Simulation summary

With PBE, we obtain for Al on the Zn site in ordered Mg0.5Zn0.5Se [No. 166] (1 out of 7) a substitution energy of -0.59 eV.